Calculated properties

| formula | space group | system | method | remark | result | measured |
|---|---|---|---|---|---|---|
| GeRuS | #31 | - | r2SCAN | - | electronic permittivity 18.3; ionic permittivity 10.1; refractive index 4.28; birefringence 0.501; reflectance below the gap 0.386; electronic polarisability 9.73 Å³ per formula unit | - |
| L10 silver antimony telluride | - | - | r2SCAN+rVV10 | - | formation energy -0.04 eV/atom | AgSbTe2 (Fm-3m): formation enthalpy -44.5 kJ/mol (298 K, EMF) |
| In2AlN3 | Cmc21 | - | r2SCAN | signs depend on the cell's orientation | ions' part of the Pockels coefficient (r33) -1.44 pm/V; ions' part of the Pockels coefficient (r13) 1.02 pm/V; ions' part of the Pockels coefficient (r51) 0.50 pm/V; ions' part of the Pockels coefficient (r23) 0.93 pm/V; ions' part of the Pockels coefficient (r42) 0.52 pm/V | - |
| CdC6O4Cl2·3H2O | #15 | - | r2SCAN+SOC | The undoped crystal's own electrons and holes change the coefficient by 10 μV/K or more up to 10¹⁸ per cm³ at 900 K, and the second set's often at heavier doping and lower temperature too. Those values hang on the gap, and on giving electrons and holes the same relaxation time. r2SCAN usually makes a gap too narrow. HSE06 gives these bands a gap of 2.11 eV; The holes are so heavy that they may hop rather than move in bands, which the calculation assumes | undoped conductivity over relaxation time (best conducting, 900 K) 0.0023 ×10¹⁸ per Ω m s; undoped conductivity over relaxation time (second, 900 K) 0.0012 ×10¹⁸ per Ω m s; undoped conductivity over relaxation time (third, 900 K) 0.0011 ×10¹⁸ per Ω m s | - |
| Ca4P2Te | #122 | hole carriers | r2SCAN+SOC | - | highest power factor over relaxation time (300 K) 4.7 ×10¹⁰ W/(m K² s); highest power factor over relaxation time (600 K) 14 ×10¹⁰ W/(m K² s); highest power factor over relaxation time (900 K) 24 ×10¹⁰ W/(m K² s) | - |
| La5InS8 | #82 | - | r2SCAN | - | largest shear thickness coupling k2 7.2 %; largest clamped film e31f 1.01 C/m²; largest harvesting figure 3.8 GPa | - |
| HfGeS | #129 | - | r2SCAN | - | formation energy -1.18 eV/atom | - |
| chalcopyrite CuGaS2 | I-42d | - | r2SCAN | - | band gap's slope at 300 K (by vibrations at a fixed lattice) -0.18 meV/K; band gap's zero point shift (by vibrations at a fixed lattice) -61 meV; band gap's shift at 300 K (by vibrations at a fixed lattice) -89 meV | - |